- ZnCdAt4 (P2/m): optB88-vdW (remark: doubtful: it includes the strain energy of another functional's geometry) energy of mixing from CdAt2 and ZnAt2 in the P-3m1 structure 6.197 meV/atom
- ZnCd3At8 (P-3m1): HISS+SOC (remark: doubtful: it includes the strain energy of another functional's geometry) energy of mixing from CdAt2 and ZnAt2 in the P-3m1 structure 2.766 meV/atom